First-principles data

BeMnS2 (I-42d), at 3 GPa
functional: DFT-HSE06
magnetic moment: 0.00 μB per atom

orthorhombic B1 Y1 (#63)
functional: SevenNet-l3i5 (machine-learned potential)
mean atomic volume: 18.0 Å3/atom

trigonal Eu2 Ge1 N2 O2 (#164)
functional: DFT-HSE06
maximum spin magnetic moment on a single atom: 5.904 Bohr magnetons

orthorhombic O6 Pd1 Pt2 Sr1 (#65)
functional: DFT-r2SCAN
compression modulus: 195 GPa

tetragonal F6 Mg1 V1 (#123), P4/mmm site ordering, fraction of unlike pairs = 33%
functional: DFT-HSE06
magnetic moment: 0.13 μB per atom

orthorhombic CH<sub>4</sub>N<sub>2</sub>Se (#26), at 2 gigapascals
functional: HSE06+D3
remark: doubtful: two programs disagree under rVV10
b: 5.652 Å
c-axis lattice parameter: 6.969 Å

trigonal Hf2 S2 Se4 V1 (#156)
functional: MS1
electronic density of states near the Fermi level (within about 0.2 eV): 0.224 states/eV per atom
spin polarisation in the vicinity of the Fermi level: 69.43 %
maximum spin magnetic moment on a single atom: 1.467 Bohr magnetons

tetragonal Co4 P3 Sr1 (#123)
functional: BLYP
formation enthalpy: -0.66 eV/atom